First-principles data

hexagonal La2O3 (space group P-3m1), F on O's site next to a vacancy of O, charge -3, spin 1, on the O site with 6 La at a mean 2.73 Å and the O site with 4 La at a mean 2.39 Å, about C1 symmetry, nucleus: F with 6 La at 2.64 to 2.95 Å and 1 O at 2.98 Å, part of the defect, 2.91 Å from the atom with the most spin by PBEsol on HSE06 geometries (remark: the ground state is unsure; in a test radical the isotropic part was over 25% off the all-electron value) → a$_{iso}$(¹⁹F) 22.7 MHz, axial component b of the fluorine-19 hyperfine interaction (A∥ = a$_{iso}$ + 2b) 3.05 MHz